{"compound": "IrCo2Y5", "space_group": "I4/mcm", "method": "r²SCAN", "magnetic moment [μB/atom]": 0.00}
{"compound": "ZrCrTe4", "space_group": "P2/m", "method": "r2SCAN+rVV10", "resistivity times mean free path along worst axis [×10⁻¹⁶ Ω m²]": 44.5, "spin polarisation of current [%]": 7}
{"compound": "Bi4Zn2Ca3", "space_group": "C2/m", "method": "r2SCAN+rVV10", "states at the Fermi level per eV per atom of its element (Ca 3d)": 0.12, "states at the Fermi level per eV per atom of its element (Zn 3d)": 0.009, "states at the Fermi level per eV per atom of its element (Bi 6s)": 0.010, "states at the Fermi level per eV per atom of its element (Bi 6p)": 0.38}
{"compound": "Sc2MgPd3", "space_group": "P4/mmm", "method": "r²SCAN", "shear modulus [GPa]": 38.3, "Young's modulus [GPa]": 103, "Poisson ratio": 0.35, "density [g/cm³]": 6.97, "hydrostatic bulk modulus [GPa]": 112, "universal anisotropy index": 0.38}